Computed values

formula & space group & system & theory & result \\
\hline
GaGePt & F$\bar{4}$3m & - & r2SCAN & integrated solar absorptance A$_{sol}$ of an optically flat surface 35 %; negative of the ratio of the real to the imaginary part of the permittivity at 633 nm 0.40; reflectance (633 nm) 59 %; visible light transmittance of a film 10 nm thick 30 % \\
cesium phosphate & Pnma & spin-unpolarized & r2SCAN & average volume per atom 22 Å3/atom \\